DFT results

beta-Si3N4 (space group P63/m), interstitial Ti, in its lowest form at each charge by HSE06 (remark: the supercell may bias an open shell's anisotropy; not checked against measurements) => algebraically smallest eigenvalue of Pij, the elastic dipole tensor, in the +2 charge state with EF at the valence-band edge (positive if the crystal expands) 1.3 eV, second-largest principal value of the elastic dipole tensor Pij at q = +2 with the Fermi level at the valence band edge (positive sign for expansion) 5.8 eV, largest elastic dipole eigenvalue at charge +2, Fermi energy at the valence-band maximum (positive if the lattice expands) 5.8 eV
Si0.5Ge0.5(100)-(2×1), with one H on each dimer atom, inhibitor layer of (dimethylamino)trimethylsilane (bound by SiMe3(NMe2) + H* → SiC3H9* + C2H7N), 1.22 nm² cell, 0.8 molecules per nm² by r2SCAN+rVV10 (remark: this layer may not form) => van der Waals surface coverage 0.26, maximum opening diameter 8.6 Å, average height of each molecule's highest atom above the surface 4.6 Å